{"formula": "cubic perovskite SrCoO₃", "case": "biaxial ε∥ = -0.8%, (001) plane", "xc": "optB88-vdW", "D(E) averaged from about 0.2 eV below to about 0.2 eV above EF [states/eV per atom]": 0.701, "near-EF spin polarization [%]": -75.81, "maximum local spin moment [Bohr magnetons]": 1.851, "observed": "SrCoO3 (cubic perovskite, Pm-3m): ordered moment 2.5 μB (single crystal, for Co, high-pressure synthesis)"}
{"formula": "Be₂Cd₃S₄Te", "sg": "I-4m2, no. 119", "xc": "hybrid DFT (HSE06)", "calculated min. direct gap [eV]": 1.793}
{"formula": "NaSr₂SiI", "sg": "P4mm, no. 99", "xc": "PET-MAD-S 1.6 (machine-learned potential)", "lowest Γ-point phonon frequency excluding acoustic modes (imaginary reported as negative) [cm^-1]": 44.20}
{"formula": "HfCr₃N₄", "sg": "Pm-3m, no. 221", "xc": "DFT-PBEsol", "remark": "not the ground state", "D(E) averaged from about 0.2 eV below to about 0.2 eV above EF [states/eV per atom]": 0.482, "near-EF spin polarization [%]": 45.19, "maximum local spin moment [Bohr magnetons]": 2.461}